First-principles data

ScFe2Si2 in I4/mmm by r²SCAN → net magnetization 0.97 μ_B/atom